Computed values

Compound; Space group; System; Theory; Remark; Result
Si4Ge3C; P-43m; neutral C interstitial, 32-atom cell, from the pure elements; DFT (PBEsol); doubtful: it includes the strain energy of another functional's geometry; formation enthalpy 2.19 eV
orthorhombic ordered Ba₀.₅Ca₀.₅Si₂; C222₁; (110) surface plane, 19.5 Å thick; WC; -; work function Φ 2.38 eV
monoclinic Li₂VO₃; Cc; (010) surface plane, 4.2 Å thick; DFT (PBE); -; "nearest-neighbor distance averaged over all atoms 1.790 Å; vertical distance between the film's topmost and bottommost nuclei 4.035 Å; closest atom–atom distance 1.713 Å"
hexagonal Ti₄AlC₂As; P6̄m2; neutral aluminum-on-arsenic antisite, 32-atom supercell, elemental reference states; DFT (LDA); doubtful: it includes the strain energy of another functional's geometry; formation enthalpy 1.04 eV